- amorphous SiO2 between TiN(001) electrodes with 1.7 more O per nm², O atom (bonded to 2 Si at 1.57 to 1.59 Å with an angle of 154°; 2.5 Å from the defect's centre; 3.4 Å into the amorphous SiO2 from the electrode's outer plane) at interstitial O (1.8 Å into the amorphous SiO2 from the electrode's outer plane) in a stack: LAK ΔSCF on r2SCAN geometries (remark: atoms' shifts narrowly missed their lab check; one small model of the interface; the shift's zero is unsure by a few tenths of an eV) core-level O 1s binding-energy shift (relative to the mean line 3 to 5.5 Å from the metal in the amorphous SiO2 without the defect) -0.36 eV
- W diffusion along the Σ7 (0001) twist grain boundary in hcp Ru: r²SCAN (remark: this method missed its lab check) migration barrier of the pair of substitutional W and a vacancy on Ru sites (along [3-1-20]) 1.67 eV, migration barrier of the pair of substitutional W and a vacancy on Ru sites (along [-15-40]) 1.67 eV
- amorphous In-Ga-O with In:Ga = 1:1, O atom (bonded to 2 In and 1 Ga; 2.73 Å from the defect) at two interstitial H from a split H2 (charge 0; as one H on metal and a hydroxyl; the metals nearest to either H are In at 1.8 Å, Ga at 2.3 Å, In at 2.7 Å, In at 2.7 Å and In at 2.8 Å): LAK on r2SCAN geometries (remark: such values missed their lab check; a learned potential made the glass; the sign means little, as η is near 1) quadrupole coupling C_Q of ¹⁷O 3.93 MHz
- α-cristobalite SiO2(101) with 4.9 single silanols per nm², reaction O-WF5* + MeNH2 → O-WF4(NHMe)* + HF (co-reactant's ligand exchange; following O-H* + WF6 → O-WF5* + HF; the grafted W is bonded to one O of the surface), 1.63 nm² cell: HSE06-D3(BJ)//r2SCAN+rVV10 calculated gap of the thin slab with its surface states (before the step) 4.51 eV, highest occupied level of the slab (before the step, relative to vacuum) -9.41 eV, lowest unoccupied level of the slab (before the step, relative to vacuum) -4.90 eV, calculated gap of the thin slab with its surface states (after the step, with any gaseous product gone) 4.21 eV, highest occupied level of the slab (after the step, with any gaseous product gone, relative to vacuum) -8.47 eV, lowest unoccupied level of the slab (after the step, with any gaseous product gone, relative to vacuum) -4.25 eV
- pristine β-Si3N4(0001), Si atom (bonded to H and 3 Cl, and to N of the surface) of intact adsorbed SiHCl3, surface coverage 0.67 nm⁻²: r2SCAN on r2SCAN+rVV10 geometries (remark: the surface is metastable, as it has a lower form; at best metastable, as a reacted form is lower) Bader charge of Si (ground state) 2.78 e
- amorphous mixed oxide of indium, gallium and zinc in the atomic proportions 1:2:1, O atom (of a hydroxyl; neighbours Ga at 1.89 Å (which has 5 O), Ga at 2.05 Å (5 O); H at 1.001 Å; 1.0 Å from the defect) at interstitial H (charge +1; as a hydroxyl; nearest metals Ga at 2.4 Å, Ga at 2.4 Å, Zn at 2.6 Å, Zn at 2.7 Å and In at 2.8 Å), broadened by 1 eV, energy scale aligned to the experimental peak of ZnO: r2SCAN with a full core hole (remark: such values missed their lab check; a learned potential made the glass) onset of the O K-edge absorption (where the cross-section reaches 0.25 Mb) 533.77 eV, centroid of the O K-edge absorption (over 528 to 548 eV) 539.44 eV, peak energy of the O K-edge absorption (1st of 2 peaks) 535.6 eV, peak energy of the O K-edge absorption (2nd of 2 peaks) 539.4 eV
- the aqueous cleavage of the In-O bond of In(OH)F(H2O)-OIn(OH)2(H2O) (a cluster model of In2O3) by H2O2 (keeping its O-O bond), 3 further explicit waters, etchant at 1 mol/L, an alternative to the lowest path found, a path on which the metal first binds the new group: ωB97M-V/SMD//B3LYP-D4 (remark: this method missed its lab check; the metal has fewer neighbors than in many solids, so may react far more easily than its film; the metal may hold too few waters; ωB97M-V's barriers on metals are below measured ones; forms with a further bridge, which can be much lower, were left out) Gibbs energy barrier at 25 °C (largest rise from the reactants or any minimum reached first) 49.4 kJ/mol
- the reaction 0.1071 Mo5Si3(s) + SiH3Cl(g) → 0.5357 MoSi2(s) + 1/4 SiCl4(g) + 3/2 H2(g): rev-vdW-DF2 (remark: not checked against measurements) electronic reaction energy -0.61 eV, reaction free energy with each gas at 1 bar (200 °C) -0.92 eV, reaction free energy with each gas at 1 bar (300 °C) -0.97 eV, reaction free energy with each gas at 1 bar (400 °C) -1.03 eV
- gallium mononitride, complex of a vacancy on the N sublattice and a Mn-on-Ga substitution, μ_tot(q = 0) = 5 μB, μ_tot(q = -1) = 4 μB: HSE06 transition level above valence band (0/-1) 3.08 eV, transition level below conduction band (0/-1) 0.13 eV
- zinc-blende GaAs (F-43m), interstitial Ta, charge +2, spin 3/2, about Td symmetry, nucleus: As with 4 Ga at 2.45 to 2.46 Å, 6.34 Å from the atom with the most spin, mean of 24 alike: DD-PBE0 on HSE06 geometries quadrupole coupling eQVzz/h of ⁷⁵As 6.89 MHz, net spin on the atom (in its Voronoi cell) 0.004 electrons
- gaseous RhH(hfac)(NH2)(CO)2, hfac: hexafluoroacetylacetonate: ωB97X-D3(BJ) dipole moment 3.99 D
- monolayer WSe2 capped with amorphous HfO2, O atom (bonded to 2 Hf at 1.92 to 2.00 Å with an angle of 102°; 3.3 Å from the defect's centre; 1.4 Å into the amorphous HfO2 from the interface) at an O vacancy with added H (charge +1; 1.9 Å into the amorphous HfO2 from the interface) in a stack: HSE06 ΔSCF on HSE06+D3(BJ) geometries (remark: atoms' shifts narrowly missed their lab check; one small model of the interface) core-level O 1s binding-energy shift (relative to the same atom without the defect) 0.16 eV
- H2O on I-precovered Mo(110) (6.2 I/nm²), in-plane cell area 1.12 nm²: optB88-vdW//rev-vdW-DF2 (remark: the same calculation in rev-vdW-DF2 missed its lab check on clean surfaces) adsorption energy (negative if bound) -0.53 eV, change in adsorption energy from the clean surface (positive if weaker) 0.15 eV
- hydroxylated hexagonal La2O3(0001) surface at a coverage of 10.0 OH nm⁻², surface O atom (bonded to H and 2 La, and to Al of the adsorbate; 0.2 Å above the adsorbate-free surface's top heavy atom) beside the adsorbed product of the step O-H* + AlMe3 → O-AlMe2* + CH4, surface coverage 0.83 nm⁻²: HSE06 ΔSCF on r2SCAN+rVV10 geometries (remark: its lab check passed, but had no case like this; one of several forms of this termination; the surface is metastable, as it has a lower form; the substrate's O line converged slowly; the product may have lower forms; a little less sure, as it converged slowly) core-level O 1s binding-energy shift (relative to the substrate's own line) 3.41 eV
- SiF3-SiH2F + HO2⁻ reaction in water (Si–Si bond oxidation, silicon cluster model), extra explicit H2O: 3, etchant: 1 mol/L, reaction type: multistep oxidation: LC-ωPBE-D3(BJ)/SMD//B3LYP-D4 (remark: this method missed its lab check) Gibbs energy of the product complex relative to the separated reactants (25 °C) -641.6 kJ/mol
- amorphous Ga-Zn-O with Ga:Zn = 2:1, O atom (bonded to 2 Ga and 2 Zn; 3.06 Å from the defect) at interstitial H (charge -1; as a hydroxyl; nearest metals Ga at 2.4 Å, Zn at 2.7 Å, Ga at 2.7 Å, Ga at 3.0 Å and Zn at 3.1 Å): r²SCAN (remark: such values missed their lab check; a learned potential made the glass; metals trap two of the electrons) quadrupole coupling C_Q of ¹⁷O 3.84 MHz, field-gradient asymmetry η 0.78